reaction Ru(C6H6)(chd)* → Ru(chd)* + C6H6* on Ru(10-15) precovered with 5.9 CO per nm², 1.69 nm² cell, chd: 1,3-cyclohexadiene; rev-vdW-DF2 (remark: this method missed its lab check on clean surfaces' barriers; the barrier may be too high, as the path starts above the reactants' lowest state; any barrier to entering the layer is left out); energy of the transition state relative to the gas-phase reactant: -3.38 eV
reaction Mo(CH2CHCH2)Cp(CO)2* → MoCp(CO)2* + CH2CHCH2* on Mo(321) precovered with 6.6 CO per nm², cell cross-section 1.67 nm^2; optB88-vdW//rev-vdW-DF2 (remark: the same calculation in rev-vdW-DF2 missed its lab check on clean surfaces' barriers; the barrier may be far too high, as the path may not begin at the reactant's lowest pose; any barrier to entering the layer is left out; the saddle is mainly another motion than the bond's breaking); energy of the transition state relative to the gas-phase reactant: -2.92 eV